DFT results

rev-vdW-DF2 predicts that WMo3S3Te5 [Pm] (at 3 GPa) has a conduction-band effective mass of 0.53 m₀.
r²SCAN predicts that Ga₃PAs₂ [Imm2] has a calculated smallest valence-to-conduction band gap at the same k-point of 1.380 eV.
PET-OMAD-S (machine-learned potential) gives cobalt nickel silicide (CoNi₂Si₆) [I4/mmm] (+6.75% shear strain between [001] and [100]) a strain energy of 15.66 meV atom⁻¹ and a σ_shear of 5.805 GPa.
GGA-PBE predicts that the La-Ni-In compound LaNi₂In₄ [Pnma] has a formation energy of -0.33 eV/atom.